Computed values

orthorhombic B<sub>2</sub>LaOs<sub>2</sub> [Fddd], neutral B monovacancy (VB), 30-atom cell, chemical potentials of the pure elements | DFT-r2SCAN | formation energy: 3.45 eV
rhombohedral InRuZr<sub>6</sub> [R-3], (10-10) facet, 9.3 Å thin film | GAM (remark: doubtful: it includes the strain energy of another functional's geometry) | specific surface energy: 1.99 J/m²
rock-salt HfN [Fm-3m], Cd substituting for Hf, 12.5% Cd | rev-vdW-DF2 | electronic density of states near the Fermi level (within about 0.4 eV): 0.275 states/eV per atom
CrP<sub>2</sub>, (100)-cut slab, approx. thickness 7 Å, Mo instead of the outermost Cr | PBEsol+DMFT | calculated band gap: 0.00 eV
tetragonal AlPd<sub>5</sub>Zn<sub>4</sub> [P4/mmm], (110) facet, 8.8 Å thin film | DFT-r2SCAN | nearest-neighbor distance averaged over all atoms: 2.573 Å | distance between the top and bottom atomic planes of the slab: 6.691 Å | shortest interatomic contact: 2.507 Å
tetragonal AgZn<sub>2</sub>Zr<sub>3</sub> [P4/mmm], Zr-site Hf (HfZr) (13-fold site), substitution level 1/12 | WC | electronic density of states near the Fermi level (within about 0.4 eV): 0.867 states/eV per atom
monoclinic BeLiN [P2<sub>1</sub>/c], (001) facet, 4.7 Å thin film | DFT-HSE06 | CBM depth below vacuum: 3.47 eV
YTiSi2O7 [C2] | DFT-PBEsol | Hill shear modulus: 60.54 GPa | Young's modulus E in the Hill approximation: 160.4 GPa | largest local spin magnetic moment μ<sub>spin</sub>: 0.731 μB | Hill-averaged Poisson ratio: 0.325
tetragonal O<sub>4</sub>SnSr<sub>2</sub> [P4<sub>2</sub>/ncm], Sr-site K (KSr), substitution level 1/8 | MVS | total magnetization of the cell: 1.038 μB | largest local spin magnetic moment μ<sub>spin</sub>: 0.150 μB
tetragonal BiIn<sub>2</sub>Ni<sub>8</sub> [P4/mmm], neutral In monovacancy (VIn), 44-atom cell, chemical potentials of the pure elements | DFT-PBEsol | formation energy: 2.83 eV
orthorhombic CuPd<sub>8</sub>Si<sub>2</sub> [Immm] | PET-MAD-S 1.6 (machine-learned potential) (remark: without LO-TO splitting) | maximum zone-center phonon frequency (no LO-TO splitting): 291 cm-1
rhombohedral Hf<sub>2</sub>PSe [R3m], (11-20) facet, 7.2 Å thin film | DFT-HSE06 | electronic density of states near the Fermi level (within about 0.2 eV): 0.271 states/eV per atom